Computed values

compound; space group; functional; remark; relative total energy (R-3m phase taken as zero) [meV atom⁻¹]
PdSe; P6_3mc, #186; LDA (VWN); doubtful: it includes the strain energy of another functional's geometry; 175.9
SeS2; P6_3/mmc, #194; r2SCAN+D3(BJ); -; 299.8
BS; P6_3mc, #186; SevenNet-l3i5 (machine-learned potential); doubtful: it includes the strain energy of another functional's geometry; 923.3
ZnSe; P6_3/mmc, #194; MACE-MPA-0 (machine-learned potential); doubtful: it includes the strain energy of another functional's geometry; 196.3
NiTe2; P6_3/mmc, #194; DFT (LDA); doubtful: it includes the strain energy of another functional's geometry; 74.52
ZrTe2; Pa-3; vdW-DF3-opt1; doubtful: it includes the strain energy of another functional's geometry; 260.1
VO; F-43m, #216; DFT (LDA); "not the ground state; doubtful: it includes the strain energy of another functional's geometry"; 212.7
NaBiS2; P4/mmm; DFT-PBEsol; -; 88.49